Task: estimate the harmonic transition-state theory on r2SCAN+rVV10//rev-vdW-DF2 result for the reaction cyclo[CH2CH2CH2CH2CH]* → cyclo[CH2CH2CH2CHCH]* + H* on Mo(110) (remark: the same calculation in rev-vdW-DF2 missed its lab check on barriers).
Answer: base-10 logarithm of the forward reaction rate constant in s⁻¹ at 200 °C 11.6, base-10 logarithm of the forward reaction rate constant in s⁻¹ at 300 °C 11.9, base-10 logarithm of the forward reaction rate constant in s⁻¹ at 400 °C 12.1 and log10(k_rev/s⁻¹) at 300 °C, per site at unit coverages 4.9

Task: estimate the r2SCAN on HSE06 geometries result for Ti on Hf's site in monoclinic HfO2 in P21/c (charge -1, spin 1/2, about C1 symmetry, nucleus: Hf with 7 O at 2.07 to 2.26 Å, 3.42 Å from the atom with the most spin) (remark: hardly checked against measurements for such a metal; the isotropic part lacks core polarization).
Answer: isotropic hyperfine coupling constant of ¹⁷⁷Hf 5.51 MHz and b(¹⁷⁷Hf) in A∥ = a + 2b -0.15 MHz